{"compound": "C6H8N2O", "space_group": "P21/c", "method": "r2SCAN+rVV10", "mean Bader basin volume V_Bader of C [Å3]": 8.6, "mean Bader basin volume V_Bader of H [Å3]": 5.9, "mean Bader basin volume V_Bader of O [Å3]": 18.1, "mean Bader basin volume V_Bader of N [Å3]": 15.0}
{"compound": "hexagonal Mg4Al5", "space_group": "P63/mmc", "method": "r²SCAN", "interband contribution to ε2 at 0.5 eV": 83, "interband contribution to ε2 at 0.75 eV": 86, "interband contribution to ε2 at 1 eV": 65, "interband contribution to ε2 at 1.25 eV": 50, "interband contribution to ε2 at 1.5 eV": 46, "interband contribution to ε2 at 2 eV": 28}
{"compound": "orthorhombic Sr2AgGa5", "space_group": "Cmcm", "method": "r²SCAN", "volume [Å³/atom]": 22.4}
{"compound": "Nb4Co2In5", "space_group": "P2/m", "method": "r²SCAN", "nearest-neighbour Co–Co distance [Å]": 2.54, "distance between the nearest niobium and cobalt atoms [Å]": 2.54, "distance between the nearest cobalt and indium atoms [Å]": 2.83, "distance between the nearest niobium and indium atoms [Å]": 2.95}
{"compound": "orthorhombic BaCo2Al5", "space_group": "Immm", "method": "r²SCAN", "volume [Å³/atom]": 18.7}
{"compound": "monoclinic BaSbBr", "space_group": "P21/m", "method": "HSE", "theoretical E_gap with SO coupling [eV]": 0.15}
{"compound": "ZnIn5S8", "space_group": "F-43m", "method": "r²SCAN", "distance between the nearest zinc and sulfur atoms [Å]": 2.41, "distance between the nearest indium and sulfur atoms [Å]": 2.50}
{"compound": "NiN2Se2", "space_group": "C2/m", "method": "r2SCAN+rVV10", "46 component of the elastic stiffness tensor in Voigt notation [GPa]": 1.9}